{"compound": "trigonal S4 Se1 Te1 Ti3", "space_group": "No. 156", "method": "rev-vdW-DF2", "mean atomic volume [Å³/atom]": 20.4}
{"compound": "tetragonal N1 Pt1 Ti2 V1", "space_group": "No. 123", "system": "-1.5% (110) biaxial strain", "method": "rVV10", "mean atomic volume [Å³/atom]": 13.2}
{"compound": "rhombohedral As4 Rh4 Se1 Te3", "space_group": "No. 146", "method": "PBEsol", "mean atomic volume [Å³/atom]": 18.9}
{"compound": "monoclinic S4 Sn3 Te4 V1", "space_group": "No. 5", "method": "PBEsol", "mean atomic volume [Å³/atom]": 26.7}